{"formula": "AlN", "case": "W on the Al site, charge +2, spin 1/2, about Cs symmetry, nucleus: Al with 4 N at 1.86 to 1.94 Å, 3.08 Å from the atom with the most spin", "xc": "r²SCAN on HSE06 geometries", "²⁷Al CQ [MHz]": 8.29, "net spin within the atom's Voronoi cell [electrons]": 0.012}
{"formula": "alpha-Al2O3", "sg": "R-3c", "case": "complex formed by Mg on the Al site and Y on the Al site, charge +1, spin 1, about C1 symmetry, nucleus: Al with 6 O at 1.80 to 2.13 Å, 2.13 Å from the atom with the most spin", "xc": "r²SCAN on HSE06 geometries", "²⁷Al CQ [MHz]": 6.44, "net spin within the atom's Voronoi cell [electrons]": -0.012}
{"formula": "monoclinic HfO2", "sg": "P2_1/c", "case": "complex formed by Al on the Hf site and Sn on the Hf site, charge 0, spin 1/2, about C1 symmetry, nucleus: Al with 6 O at 1.85 to 2.11 Å, part of the defect, 2.11 Å from the atom with the most spin", "xc": "r²SCAN on HSE06 geometries", "remark": "a lower, rearranged state exists", "²⁷Al CQ [MHz]": 5.79, "net spin within the atom's Voronoi cell [electrons]": -0.008}
{"formula": "bixbyite Y2O3", "case": "complex formed by Al on the Y site and Al on the Y site, charge +1, spin 1/2, on the Y site with 6 O at a mean 2.28 Å and the Y site with 6 O at a mean 2.28 Å, about C1 symmetry, nucleus: Al with 4 O at 1.82 to 1.88 Å, part of the defect, 3.02 Å from the atom with the most spin", "xc": "HSE06", "remark": "a lower, rearranged state exists", "²⁷Al CQ [MHz]": -5.21, "asymmetry parameter of the electric-field-gradient (EFG) tensor": 0.84, "net spin within the atom's Voronoi cell [electrons]": -0.004, "atomic s spin population ρs (PAW sphere) [electrons]": -0.001, "Np↑ − Np↓ in the atom's PAW sphere [electrons]": -0.001, "d-orbital spin population in the atom's PAW sphere [electrons]": -0.001}
{"formula": "bixbyite In2O3", "sg": "Ia-3", "case": "complex formed by Al on the In site and N on the O site, charge 0, spin 1/2, on the In site with 6 O at a mean 2.18 Å, about C1 symmetry, nucleus: Al with 5 O at 1.96 to 2.02 Å and 1 N at 2.01 Å, part of the defect, 2.01 Å from the atom with the most spin", "xc": "r²SCAN on HSE06 geometries", "²⁷Al CQ [MHz]": -5.77, "net spin within the atom's Voronoi cell [electrons]": -0.007}
{"formula": "tetragonal rutile SnO2", "case": "complex formed by Al on the Sn site and Ta on the Sn site, charge +1, spin 1/2, about Cs symmetry, nucleus: Al with 6 O at 1.91 to 2.11 Å, part of the defect, 2.03 Å from the atom with the most spin", "xc": "HSE06", "²⁷Al CQ [MHz]": 5.21, "asymmetry parameter of the electric-field-gradient (EFG) tensor": 0.65, "net spin within the atom's Voronoi cell [electrons]": -0.008, "atomic s spin population ρs (PAW sphere) [electrons]": -0.002, "Np↑ − Np↓ in the atom's PAW sphere [electrons]": -0.004, "d-orbital spin population in the atom's PAW sphere [electrons]": -0.002}
{"formula": "rutile GeO2", "case": "complex formed by Al on the Ge site and Al on the Ge site, charge 0, spin 1, about Cs symmetry, nucleus: Al with 6 O at 1.82 to 1.98 Å, part of the defect, 1.98 Å from the atom with the most spin", "xc": "HSE06", "²⁷Al CQ [MHz]": 4.45, "asymmetry parameter of the electric-field-gradient (EFG) tensor": 0.87, "net spin within the atom's Voronoi cell [electrons]": -0.013, "atomic s spin population ρs (PAW sphere) [electrons]": -0.003, "Np↑ − Np↓ in the atom's PAW sphere [electrons]": -0.007, "d-orbital spin population in the atom's PAW sphere [electrons]": -0.003}
{"formula": "h-BN", "sg": "P63/mmc", "case": "Al on B's site next to Be on B's site, at the measured lattice, charge +1, spin 1, about C1 symmetry, nucleus: Al with 4 N at 1.77 to 2.01 Å, part of the defect, 1.79 Å from the atom with the most spin", "xc": "r²SCAN on HSE06 geometries", "²⁷Al CQ [MHz]": 8.64, "net spin within the atom's Voronoi cell [electrons]": 0.003}
{"formula": "HfSiO4", "sg": "I41/amd", "case": "Al on Si's site next to Si on Hf's site, charge -2, spin 1/2, about C1 symmetry, nucleus: Al with 4 O at 1.72 to 1.75 Å, part of the defect, 3.34 Å from the atom with the most spin", "xc": "PBEsol on HSE06 geometries", "²⁷Al CQ [MHz]": -9.05, "net spin within the atom's Voronoi cell [electrons]": 0.002}